{"formula": "CuGaOS", "sg": "P21/c", "xc": "DFT-r2SCAN", "cell volume per atom [A^3/atom]": 16.8}
{"formula": "CdZn4Se5", "sg": "I-4m2", "xc": "G0W0@r2SCAN (with r2SCAN's spin-orbit coupling added)", "calculated lowest direct G₀W₀ quasiparticle gap including SOC [eV]": 2.32, "calculated offset of the smallest direct gap above the band gap in G0W0 with SOC [eV]": 0.00}
{"formula": "HgBaS2 (121)", "sg": "Pmc2_1, orthorhombic", "xc": "DFT-r2SCAN", "γ_surf [J m⁻²]": 0.44}
{"formula": "CuBa2GeSi2", "sg": "Fmmm, orthorhombic", "xc": "DFT-r2SCAN", "calculated electronic band gap [eV]": 0.00}